Computed values

At the r2SCAN level, MoFeCoSi (F-43m) shows a mass per unit volume of 8.265 g/cc, an average distance from each atom to its closest neighbor of 2.498 Å, a unit-cell edge length a of 5.768 Å and an average distance from the Mo site to its 8 nearest neighbors of 2.498 Å. According to PET-OMat-S (machine-learned potential), Cu3Au-type VPt3 (-2% uniaxial deformation along [111]) has a strain energy of 6.145 meV per atom and an applied uniaxial stress (σ > 0 for tension) of -6.730 GPa. At the OFR2 level, SrRu2Ga3 (P6/mmm) shows a formation enthalpy of -0.3 eV per atom. At the r2SCAN-L level, MnP-type WP (biaxially strained by +2% in the (010) plane, cell otherwise fixed) shows a DOS near E_F (about ±0.2 eV) of 0.504 states/eV per atom, a strain energy of 19.04 meV per atom and a mean in-plane stress σ_∥ (positive = tensile) of 10.00 GPa. At the HSE06 level, Li2TaBiO6 (R3) (biaxial ε_∥ = +1.5%, (0001) plane) shows a theoretical minimum vertical band gap of 3.183 eV. At the LDA level, MgScInS4 (Imma) shows a hole conductivity effective mass (directional harmonic mean) of 0.392 m0. According to MACE-MPA-0 (machine-learned potential), Au2Pd (I4/mmm) has a volume per atom of 17 A^3/atom. According to r2SCAN+D3(BJ), KAl2NbO6 (R3) (remark: doubtful: it includes the strain energy of another functional's geometry) has a formation enthalpy of -2.9 eV per atom. At the HSE06 level, Pt3PdSi2 (Cm) shows a DOS near E_F (about ±0.2 eV) of 0.386 states/eV per atom. At the HSE06 level, Nb3Mo3N4 (P4mm) shows a volume per atom of 11 A^3/atom. According to PBEsol, Ti2Ru (Cmcm) has a formation enthalpy of -0.5 eV per atom. At the r2SCAN level, HfCu2 (P6/mmm) (biaxial ε_∥ = +1.5%, (0001) plane) shows a DOS near E_F (about ±0.2 eV) of 0.467 states/eV per atom, a mean Fermi velocity ⟨v_F⟩ of 4.624 10⁵ m/s and a mean in-plane stress σ_∥ (positive = tensile) of 3.701 GPa. According to r2SCAN, ZnIn3SbTe4 (P1) (on the lattice of ZnIn3AsTe4) has a softest optical mode frequency at q = 0 (negative if unstable) of 52.83 1/cm. At the HSE06+D3(BJ) level, Ca4O4BrCl3 (Cm) shows a theoretical E_g of 5.2 eV. At the PBEsol level, ZrIr2Pd (P4/mmm) (constrained to the ZrIr2Ni lattice) shows a DOS near E_F (about ±0.2 eV) of 0.569 states/eV per atom, a mean Fermi velocity ⟨v_F⟩ of 5.463 10⁵ m/s, a direction-averaged Drude plasma frequency of 5.960 eV, an in-plane Drude plasma frequency of 6.239 eV, an intraband plasma energy for polarisation parallel to the c axis of 5.359 eV and a directionally averaged resistivity–mean free path product of 8.854 10⁻¹⁶ Ω m². At the r2SCAN+D3(BJ) level, CaIn2O4 (Fd-3m) (remark: without LO-TO splitting) shows a highest phonon wavenumber at q = 0 (without LO–TO splitting) of 605 1/cm. At the HSE06+D3(BJ) level, TiPt2S2Se4 (P3m1) (at a pressure of 4 GPa) shows a volume per atom of 18 A^3/atom. According to LDA, KSnH (Ama2) (biaxial ε_∥ = -3%, (001) plane) (remark: doubtful: it relaxed to a cell whose proportions differ from the given one's by over 8%; without LO-TO splitting) has a highest phonon wavenumber at q = 0 (without LO–TO splitting) of 1512 1/cm. According to r2SCAN+D3(BJ), As3PS6 (P21) has an average distance between As and its 3 nearest neighbours of 2.278 Å and an average distance between P and its 3 nearest neighbours of 2.132 Å. At the r2SCAN level, Co3InN (Pm-3m) shows a formation enthalpy of 0.0 eV per atom. According to HSE06, LiNbSe3 (R3c) has a mass per unit volume of 5.030 g/cc, an average distance from each atom to its closest neighbor of 2.455 Å, a unit-cell edge length a of 6.594 Å, a c of 17.71 Å and an average distance between Nb and its 6 nearest neighbours of 2.594 Å. According to PBEsol, Ir2Zn3 (P-3m1) (remark: doubtful) has a DOS near E_F (about ±0.2 eV) of 0.557 states/eV per atom. At the HSE06+D3 level, As2S2Se (R-3m) (constrained to the Sb2S2Se lattice) (remark: without LO-TO splitting) shows a highest phonon wavenumber at q = 0 (without LO–TO splitting) of 276 1/cm. At the optB86b-vdW level, ZrTiSn2C4 (P3m1) shows a conduction-band effective mass of 0.49 m0. At the PET-OMat-S (machine-learned potential) level, BaAu2 (P6/mmm) (remark: without LO-TO splitting) shows a highest phonon wavenumber at q = 0 (without LO–TO splitting) of 103 1/cm. According to r2SCAN+SOC, AuCu4Pd (F-43m) has a DOS near E_F (about ±0.2 eV) of 0.417 states/eV per atom. According to PBEsol, LaScIn2O6 (R-3) has a volume per atom of 15 A^3/atom. According to optB88-vdW, NbAuAl2 (P4/mmm) (biaxial ε_∥ = -1%, (100) plane) has a volume per atom of 16 A^3/atom. At the HSE06 level, NbMnRuIr (F-43m) (biaxially strained by +1% in the (111) plane, cell otherwise fixed) shows a DOS near E_F (about ±0.2 eV) of 0.117 states/eV per atom, a spin polarization P close to the Fermi level of -5.84 %, a largest on-site spin moment of 4.306 Bohr magnetons, a strain energy of 5.186 meV per atom and a mean in-plane stress σ_∥ (positive = tensile) of 5.420 GPa. According to LDA, Cs2NaP (P63/mmc) (remark: doubtful: it relaxed to a cell whose proportions differ from the given one's by over 8%) has a conduction-band effective mass of 0.18 m0. At the r2SCAN+D3(BJ)-ATM level, MgSb2 (Pna21) shows a conduction-band effective mass of 0.46 m0. At the AM05 level, BaO4Br2 (Ccce) shows a theoretical E_g of 1.6 eV.